1. Ga5P4As [R3m], +1.6% uniaxial strain along [1-100]: SevenNet-l3i5 (machine-learned potential) energy difference ΔE with respect to the unstrained lattice 1.688 meV per atom, uniaxial stress (+ tensile, − compressive) 1.592 GPa